First-principles data

Formula, System, Functional, Remark, Adsorption energy before reaction (negative if bound) [eV], Reaction energy (from the separated reactants to the product) [eV]
SiO2(101) surface in the α-cristobalite phase with a silanol number of 4.9 OH/nm² (single silanols), "etch step (*O)3SiCl + HCl(g) → (*O)2SiCl2 + *OH (HCl breaking the Si-O back bond), lateral cell size: 1.63 nm²", HSE06-D3(BJ)//r2SCAN+rVV10 with a ωB97M-V cluster correction, not checked against measurements, -0.35, 0.93
"Si(111), with one CH3 on each top Si atom", "etch step (*Si)3Si(CH3) + HCl(g) → (*Si)2SiCl(CH3) + *SiH (HCl breaking the Si-Si back bond), 1.15 nm² cell", HSE06-D3(BJ)//r2SCAN+rVV10 with a ωB97M-V cluster correction, not checked against measurements, -0.12, 0.86